With r2SCAN+rVV10, we obtain for La₆RuBi₃Se₂ (C2/m) a density of 7.45 g/cm³, an energy above competing phases of 73 meV/atom, a cohesive energy of 5.14 eV/atom and a states at Fermi level of 0.45 per eV per atom.